Compound; Symmetry; Functional; Optical dielectric constant (real part, 633 nm); Absorptive part ε2 of the complex permittivity for 633 nm light
Au2Se; P4/nmm, no. 129; r2SCAN+rVV10; 10; 6.7